LDA run on MnCoNi2 [Pmmm], -4.5% axial strain in the [001] direction finished: near-Fermi-level density of states (DOS, window half-width ≈ 0.4 eV) = 1.420 states/eV per atom, maximum local spin moment = 2.601 μB
PBEsol run on MnFePtNi5 [Amm2] finished: near-Fermi-level density of states (DOS, window half-width ≈ 0.4 eV) = 0.847 states/eV per atom, degree of spin polarisation around EF = -18.48 %, maximum local spin moment = 3.288 μB
PBE+D3(BJ) run on Sb [Pm-3m], started as R-3m finished: near-Fermi-level density of states (DOS, window half-width ≈ 0.4 eV) = 0.485 states/eV per atom
vdW-DF-C09 run on GeSiCSn [P3m1] finished: near-Fermi-level density of states (DOS, window half-width ≈ 0.4 eV) = 0.294 states/eV per atom
r²SCAN run on TaNb2C3 [P-6m2] finished: near-Fermi-level density of states (DOS, window half-width ≈ 0.4 eV) = 0.402 states/eV per atom
PBE run on Ti2C [Fd-3m], -2% (001) biaxial strain finished: near-Fermi-level density of states (DOS, window half-width ≈ 0.4 eV) = 0.555 states/eV per atom, elastic strain energy = 6.896 meV per atom, mean biaxial stress (tension positive) = -4.100 GPa
PBEsol run on RuMn3Se8 [R-3] finished: near-Fermi-level density of states (DOS, window half-width ≈ 0.4 eV) = 0.577 states/eV per atom, degree of spin polarisation around EF = -85.80 %, maximum local spin moment = 1.196 μB
PBE run on Fe3Co2Cu7 [P-4m2], at a pressure of 16 GPa finished: near-Fermi-level density of states (DOS, window half-width ≈ 0.4 eV) = 0.854 states/eV per atom, degree of spin polarisation around EF = -60.22 %, maximum local spin moment = 2.536 μB
r²SCAN run on TiNbO4 [I41/a] finished: near-Fermi-level density of states (DOS, window half-width ≈ 0.4 eV) = 0.598 states/eV per atom
PBE run on PtBiTe [P213], +0.5% biaxial strain in the (001) plane finished: near-Fermi-level density of states (DOS, window half-width ≈ 0.4 eV) = 0.464 states/eV per atom, elastic strain energy = 0.569 meV per atom, mean biaxial stress (tension positive) = 0.721 GPa
LDA run on Pt6Si5 [P21/m], -1% uniaxial strain along [010] finished: near-Fermi-level density of states (DOS, window half-width ≈ 0.4 eV) = 0.168 states/eV per atom
PBEsol run on ordered PtGe0.125Si0.875 [Pm], shear strain of +4.5% between the [100] and [001] directions finished: near-Fermi-level density of states (DOS, window half-width ≈ 0.4 eV) = 0.259 states/eV per atom, elastic strain energy = 9.618 meV per atom, tangential stress = 4.528 GPa
PBEsol run on VO2 [I4/mmm], AFM stacking of FM (001) layers finished: near-Fermi-level density of states (DOS, window half-width ≈ 0.4 eV) = 0.689 states/eV per atom, maximum local spin moment = 0.130 μB, ΔE with respect to the FM-initialized state = 35.78 meV per V atom
PBEsol run on Pt2CoIrSi8 [R3m] finished: near-Fermi-level density of states (DOS, window half-width ≈ 0.4 eV) = 0.218 states/eV per atom
optB88-vdW run on Li3Ti8O16 [P-4m2] finished: near-Fermi-level density of states (DOS, window half-width ≈ 0.4 eV) = 0.291 states/eV per atom
PBEsol run on ullmannite NiSbS, +1.6% (001) biaxial strain finished: near-Fermi-level density of states (DOS, window half-width ≈ 0.4 eV) = 0.451 states/eV per atom, elastic strain energy = 5.686 meV per atom, mean biaxial stress (tension positive) = 3.502 GPa
LDA run on Nb2TiVSe8 [C2/m] finished: near-Fermi-level density of states (DOS, window half-width ≈ 0.4 eV) = 0.667 states/eV per atom, degree of spin polarisation around EF = 15.46 %, maximum local spin moment = 0.958 μB
PBE run on Bi2Te [P-3m1] (remark: doubtful) finished: near-Fermi-level density of states (DOS, window half-width ≈ 0.4 eV) = 0.531 states/eV per atom
LDA run on GaAlBAs3 [Cm] finished: near-Fermi-level density of states (DOS, window half-width ≈ 0.4 eV) = 0.035 states/eV per atom
PBE run on Ta2TiMoO8 [Imm2] finished: near-Fermi-level density of states (DOS, window half-width ≈ 0.4 eV) = 0.339 states/eV per atom, degree of spin polarisation around EF = 12.18 %
AM05 run on AgTlBi2O7 [I-4m2], at 2.5 GPa finished: near-Fermi-level density of states (DOS, window half-width ≈ 0.4 eV) = 0.272 states/eV per atom
PBEsol run on RuV3O8 [Pmmm] finished: near-Fermi-level density of states (DOS, window half-width ≈ 0.4 eV) = 0.598 states/eV per atom, degree of spin polarisation around EF = 7.63 %, maximum local spin moment = 0.238 μB
rVV10 run on GaInNSb [P3m1], at a pressure of 0.5 GPa finished: near-Fermi-level density of states (DOS, window half-width ≈ 0.4 eV) = 0.285 states/eV per atom
optB86b-vdW run on Ta5NbN6 [Cm] (remark: doubtful) finished: near-Fermi-level density of states (DOS, window half-width ≈ 0.4 eV) = 0.111 states/eV per atom